Computed values

polar o-phase (Pca21) HfO2 (011) film with 8 layers of metal ions and vacuum on both sides, polar axis c, with 1 × (O²⁻ added on the positive face and O²⁻ taken off on the negative face) per 37 Å² cell by one-shot HSE06 on r²SCAN+rVV10 orbitals and geometries (remark: not checked against measurements; the bare film is only metastable; it may have no barrier to the lower form; only metastable) → ionization energy shift with respect to the bare film (referenced to the bulk band edge, average of both faces) 0.17 eV